First-principles data

We ran RPBE on interstitial O at the Σ3 (112)[1-10] symmetric tilt grain boundary in L12 Al3Sc (one solute atom per 1.64 nm²) (remark: not checked against measurements) and found that its segregation energy of the most favorable segregation site, with respect to an interstitial site in bulk Al$_{3}$Sc (negative for binding) is -1.03 eV.